Calculated properties

At the HSE06 level, Co₂Ni₃ (110) (I4/mmm) (film thickness 3.4 Å) (remark: doubtful: the run may have ended in a false, metastable or unconverged electronic or spin state) shows a magnetization M of 1.27 μB per atom. At the LDA level, VMn₂Co (110) (Fm3̄m) (film thickness 4.0 Å) (remark: doubtful) shows a magnetization M of 1.29 μB per atom. According to r²SCAN, the (11-20) surface of Co3Pt3Ni (R3m) (4.0 Å film) has a magnetization M of 1.26 μB per atom. At the PBEsol level, Ni7Al (I4/mmm) shows a magnetization M of 0.33 μB per atom. At the r2SCAN+D3(BJ) level, the (100) surface of VAlO3 (P21/m) (19.6 Å film) (remark: not the ground state) shows a magnetization M of 0.40 μB per atom. According to PBEsol, CsNiBr₃ (P6₃/mmc) has a magnetization M of 0.40 μB per atom. At the optPBE-vdW level, Fe₂P₂O₇ (C2/m) shows a magnetization M of 0.73 μB per atom. According to MS-B86bl, the (10-11) surface of Fe3SnGe (R-3m) (17.0 Å film) has a magnetization M of 1.20 μB per atom. At the SOGGA11 level, Zr₄Fe₃RuCo₁₆ (P4̄3m) shows a magnetization M of 1.21 μB per atom. At the r2SCAN+rVV10 level, the (110) surface of CoPtCuAl5 (P4mm) (4.0 Å film) shows a magnetization M of 0.14 μB per atom. According to rVV10, a nanosheet of CrAlSe₃ (P2₁/m) (1 monolayer) has a magnetization M of 0.60 μB per atom. At the LDA level, a (010)-oriented film of CrPt₅ (t ≈ 12 Å, outermost Pt atoms replaced with Au) shows a magnetization M of 0.52 μB per atom. At the LDA level, Fe₅Ir (100) (Cmmm) (film thickness 8.1 Å) shows a magnetization M of 2.18 μB per atom. According to r2SCAN+rVV10, 2H-VS₂ has a magnetization M of 0.32 μB per atom. According to PBEsol, LiErS2 (R-3m) (remark: doubtful: the run may have ended in a false, metastable or unconverged electronic or spin state) has a magnetization M of 0.75 μB per atom. According to r2SCAN+rVV10, the (100) surface of Co2Pt2Ni5 (C2/m) (10.2 Å film) has a magnetization M of 0.97 μB per atom.